We ran r²SCAN+D4 on Bi4Se4IBr2Cl (Cm) (remark: doubtful: it includes the strain energy of another functional's geometry) and found that its ΔE_mix vs. Pm Bi₂Se₂IBr and Pm Bi₂Se₂BrCl is 2.720 meV/atom.